Computed values

With r2SCAN-D4/SMD//B3LYP-D4 with no outer waters, we obtain for the aqueous conversion of [Co(NH3)(OH)(H2O)4]⁺ (octahedral, quartet) to [Co(NH3)(OH)(H2O)3]⁺ (trigonal bipyramidal, quartet) (reaction balanced with liquid water) (remark: not checked against measurements; a structure keeps a stray imaginary mode) a ΔG° at 25 °C of 2.5 kJ mol⁻¹.